Simulation summary

Task: estimate the PBEsol on HSE06 geometries result for a Sn vacancy defect (VSn) in rutile O₂Sn [No. 136] (charge -3, spin 1/2, about C1 symmetry, nucleus: Sn with 6 O at 2.01 to 2.08 Å, 2.06 Å from the atom with the most spin) (remark: the isotropic part lacks core polarization).
Answer: ¹¹⁹Sn isotropic hyperfine parameter 248 MHz and ¹¹⁹Sn dipolar hyperfine coupling T (A∥ = a_iso + 2T) 3.85 MHz